{"compound": "FeIr3", "space_group": "P63/mmc", "method": "r2SCAN+SOC", "remark": "not the ground state", "D(E) averaged from about 0.4 eV below to about 0.4 eV above EF [states/eV per atom]": 0.931, "highest spin moment of any atom [μ_B]": 3.119, "largest single-atom μ_orb (magnitude) [μ_B]": 0.093}